First-principles data

We ran hybrid DFT (HSE06) on the (010) Cd2 S1 Te1 surface (No. 26) (15.0 Å film) and found that its computed band gap is 1.51 eV. We ran PET-OMat-S (machine-learned potential) on a neutral Cd vacancy (site 1 of 2) in MgCd3O4 (Cmmm) (32-atom cell, from the pure elements) and found that its defect formation energy is 2.95 eV. When As1 O4 Ru1 (No. 109) is calculated with PBEsol+DMFT, the largest lasting moment of a d shell in the paramagnet is 0.870 μB and the largest instantaneous moment of a d shell is 1.438 μB. When Nb2Mo2S7Se (P3m1) is calculated with DFT (r2SCAN), the density of states within about 0.4 eV of the Fermi level is 0.352 states/eV per atom.